DFT results

MS2 predicts that Al₄P₃As (Cm) (remark: doubtful: it includes the strain energy of another functional's geometry) has a formation energy of -0.72 eV/atom.